DFT results

Formula	Space group	System	Theory	Remark	Result
β-Si3N4(0001) with 6.0 Si-H and 6.0 NH per nm²	-	surface Si atom (bonded to 4 N; 1.6 Å below the surface's top heavy atom; one of 9 alike)	PBEsol ΔSCF on r²SCAN+rVV10 geometries	its lab check passed, but had no case like this	vacuum-referenced Si 2p3/2 core-level binding energy calibrated against one experimental peak 105.63 eV
H$_2$S adsorption on clean P4_2/mnm TiO$_2$(110)	-	coverage 0.87 per nm², intact	r²SCAN+rVV10	-	surface distortion energy 0.14 eV; adsorbate preparation energy 0.01 eV; interaction energy (E$_{int}$) of the distorted fragments, adsorbate and surface -0.97 eV; E$_c$^nl contribution to E$_{ads}$ -0.20 eV; ΔZPVE upon adsorption 0.08 eV; maximum adsorbate vibrational wavenumber (harmonic approximation) 2686 1/cm
Si_i in amorphous Ti$_{42}$C$_{17}$N$_{41}$	-	relaxed from the largest voids, mean over sites	RPBE on r²SCAN geometries	the same calculation in r2SCAN missed its lab check; a learned potential made the glass; some hops don't start from their lowest state; single hops understate the barrier to diffusion	lowest single-hop migration barrier 0.95 eV; transition-state solution energy for the easiest hop, relative to bulk silicon 1.42 eV
a (111) superlattice of perovskite SrTiO3 and BaTiO3	-	2 and 2 cation planes in turn, stress-free, space group Cm, pseudocubic axes a ≤ b ≤ c	DFT-LDA	not checked against measurements; omits the quantum motion that keeps real SrTiO3 non-polar	average polar shift of Ti in the a direction 0.047 Å; polar displacement parallel to b averaged over titanium sites 0.047 Å; average polar displacement of Ti along c 0.058 Å
the gas-phase reaction AsBr3 + H2O → AsBr2(OH) + HBr	-	-	ωB97M-V//PBE0-D3(BJ)	not checked against measurements; the barrier from the reactants' complex may be much higher	enthalpy of activation at 298 K (one step, relative to separated reactants) 60.6 kJ mol⁻¹; single-step activation free energy from separated reactants at 298 K and 1 bar 103 kJ mol⁻¹; single-step activation free energy from separated reactants at 500 K and 1 bar 133 kJ mol⁻¹; single-step activation free energy from separated reactants at 700 K and 1 bar 162 kJ mol⁻¹
BF3 adsorbed on hydroxylated α-Al2O3(0001), with 15.3 bridging OH per nm²	-	coverage 0.73 per nm², intact	r²SCAN+rVV10	-	surface distortion energy 0.64 eV; adsorbate preparation energy 1.70 eV; interaction energy (E$_{int}$) of the distorted fragments, adsorbate and surface -3.93 eV; E$_c$^nl contribution to E$_{ads}$ -0.23 eV; ΔZPVE upon adsorption 0.03 eV; maximum adsorbate vibrational wavenumber (harmonic approximation) 1154 1/cm
asymmetric Σ3 (441)/(225) tilt boundary about [1$\bar{1}$0] in rock-salt-structured MgO	-	-	r2SCAN meta-GGA	-	smallest Mg-Mg interatomic spacing 2.54 Å; shortest Mg-O distance 1.87 Å; smallest O-O interatomic spacing 2.71 Å
wurtzite AlN	P63mc	S on N's site, in its lowest form at each charge	DD-r²SCAN	not checked against measurements	P$_{min}$ (q = 0), lowest principal value of the elastic dipole tensor P$_{ij}$ (P > 0 for expansion) 17.8 eV; intermediate eigenvalue of the elastic dipole tensor in charge state 0 (positive for lattice expansion) 19.3 eV; maximum eigenvalue of the elastic dipole tensor P$_{ij}$ for q = 0 (positive = expansive) 21.9 eV
pyridine adsorbed on α-cristobalite SiO2(101) with 2.4 OSiMe3 and 2.4 OH per nm²	-	coverage 0.61 per nm², intact	HSE06-D3//r²SCAN+rVV10	not checked against measurements; one of several forms of this termination	adsorption energy (negative if bound) -0.85 eV
the reaction Ta(CH3O)* + H* → Ta* + CH3OH* on Al-terminated Al3Ta(110)	-	-	r²SCAN+rVV10//rev-vdW-DF2	this method puts whole depositions too far uphill	energy of reaction with all species adsorbed separately 1.58 eV
the gas-phase abstraction MoO2F2 + H → MoO2F + HF	-	-	transition-state theory with Eckart tunneling on r²SCAN-D4//ωB97X-D3(BJ)	not checked against measurements	log10 of the bimolecular rate constant in cm³/(molecule·s) at 100 °C (high-pressure limit) -16.7; log10 of the bimolecular rate constant in cm³/(molecule·s) at 200 °C (high-pressure limit) -15.4; log10 of the bimolecular rate constant in cm³/(molecule·s) at 300 °C (high-pressure limit) -14.6; log10 of the bimolecular rate constant in cm³/(molecule·s) at 400 °C (high-pressure limit) -14.0
dimerized (100) face of Si$_{0.5}$Ge$_{0.5}$ (2×1 reconstruction, every dimer atom singly H-terminated)	-	reaction PH3 → PH2* + H* (opening one of the surface's Si-Ge bonds), 1.22 nm² cell	r²SCAN+rVV10	one random arrangement of the alloy	interatomic distance across the newly formed P–Ge bond in the relaxed product 2.35 Å; interatomic distance across the newly formed H–Si bond in the relaxed product 1.49 Å
aqueous reaction CH3COOH + Si(OH)3(OB(OH)2) → B(OH)2(OC(O)(CH3)) + Si(OH)4	-	undissociated molecules at 1 mol/L in pure water, no explicit solvent	ωB97M-V/SMD//B3LYP-D4	checked against only a few measurements	ΔG at 25 °C 19.8 kJ mol⁻¹; change in electronic energy on reaction 22.1 kJ mol⁻¹
bare Mo(110)	-	band of the symmetric C-H stretch of CH2 bonded to C and S (one mode per cell) at the reacting site after the step EtSH → SEt* + H* (EtSH dissociates at a bond to H), 1.1 nm² cell	DFT (PBEsol)	not checked against measurements; the product may have lower forms	absolute IR intensity A per cell (E-field perpendicular to the surface) 0.7 km/mol
barium-doped ZrO$_2$ in the polar Pca2_1 phase, Ba on 3.12% of cation sites with compensating V_O on 1.56% of O sites	-	(001) film at -3% biaxial strain, one quasi-random Zr31BaO63 cell	r²SCAN+rVV10	not checked against measurements	average low-frequency dielectric constant at constant strain 23.3; out-of-plane static dielectric constant at fixed strain 27.3; one third of the trace of the optical dielectric tensor 5.06; static dielectric constant for E ∥ a (long axis), clamped cell 19.8; strain-clamped static dielectric constant ε$_{bb}$ 22.8; static dielectric constant along the polar c axis at fixed strain 27.3
amorphous indium-zinc oxide (1:3 In:Zn)	-	O atom (bonded to 4 In at 2.12 to 2.63 Å), defect-free, quenched sample 3	HSE06 on r²SCAN geometries	such values missed their lab check; a learned potential made the glass; the sign means little, as η is near 1	C_Q (e²qQ/h) of ¹⁷O 3.56 MHz
gas-phase dissociative ionization e⁻ + GeMe3(acac) → GeMe3 + acac⁺ (rearranged) + 2 e⁻	-	acac: acetylacetonato	PBE0-D3(BJ)//ωB97X-D3(BJ)	not checked against measurements	0 K thermochemical threshold energy 11.58 eV
one Rh atom on free-standing monolayer InSe with one Se vacancy in the upper face	-	-	rev-vdW-DF2 on r²SCAN+rVV10 geometries	not checked against measurements; a trap on the path costs more to leave; from below, a trap on the path costs more to leave	penetration barrier from above, relative to the landing site 1.05 eV; crossing barrier from the lower face to the upper face, with the landed adatom as initial state 0.13 eV
amorphous InGaZnO4 of low density (5.53 g/cm³)	-	In atom (bonded to 6 O; 3.96 Å from the defect) at an O vacancy (charge 0; the missing O was bonded to 2 In and 1 Ga; nearest metals Ga at 1.8 Å, In at 1.8 Å, In at 2.7 Å, Ga at 2.9 Å and Zn at 3.3 Å)	r2SCAN meta-GGA	such values missed their lab check, which had only other elements; a learned potential made the glass	¹¹⁵In NMR quadrupolar coupling parameter C_Q 150 MHz; quadrupolar asymmetry 0.67
bare W(100)	-	one impact of a neutral 8 eV He atom, incident along the normal, on a line that passes 0.55 Å from W at the top and 1.49 Å from W 1.5 Å below the top, slab at 0 K	r²SCAN molecular dynamics	not checked against measurements; one trajectory, not a mean	number of target bonds broken and not re-formed 0.00
hydrogen interstitial in a-Ga$_2$O$_3$	-	180-atom sample no. 7, Fermi level at the conduction band minimum, against ½H2	HSE06 (relaxed in HSE06)	a learned potential made the glass; not checked against measurements	min. E$_f$ over sites (charge state +1) -0.23 eV; defect formation energy at the lowest-energy site (q = -1, only the hydride counted for q = -1) 0.30 eV
MFM capacitor at V = 0 (film: Pca21 Hf$_{0.5}$Zr$_{0.5}$O$_2$ (001), both electrodes: Mo (110))	-	8 cation planes thick, ordered alloy, bcc Mo strained to fit the film, abrupt single-domain model, polarization counted from cubic fluorite, with 1/2 O removed and 1/2 F added for each outermost cation at its top interface, polarized away from the top interface	PBEsol on r²SCAN+rVV10 geometries	not checked against measurements	change in conduction band offset at the top electrode relative to the stoichiometric interface -0.07 eV
amorphous In-Ga-Zn-O (In:Ga:Zn = 1:3:6)	-	Zn atom (bonded to 4 O; 2.54 Å from the defect) at interstitial H (charge +1; as a hydroxyl; nearest metals Zn at 2.5 Å, Zn at 2.7 Å, In at 2.7 Å, Zn at 2.7 Å and Ga at 2.8 Å)	LAK on r²SCAN geometries	such values missed their lab check; a learned potential made the glass; includes a lasting rearrangement of the glass	C_Q (e²qQ/h) of ⁶⁷Zn 23.7 MHz
cubic elemental rhodium	Fm$\bar{3}$m	cleavage along a (111) plane doped with Li at Rh sites, 4.0 Li per nm² or 1 per 4 primitive cells of the plane, neutral cell, cut between atomic planes 2.19 Å apart	PBEsol on rescaled r²SCAN geometries	not checked against measurements; may be of another magnetic state	relaxed work of separation W$_{sep}$ (both surfaces combined) 4.62 J/m2